Calculated properties

Calculations on strontium orthogermanate in P2$_{1}$/m, monoclinic (at a pressure of 4 GPa) with r²SCAN (remark: without LO-TO splitting) yield a highest optical phonon frequency at Γ of 768 cm^-1.
With r²SCAN, we obtain for RbNa$_{2}$SbSeS$_{3}$ in Cm, monoclinic (remark: without LO-TO splitting) a highest optical phonon frequency at Γ of 376 cm^-1.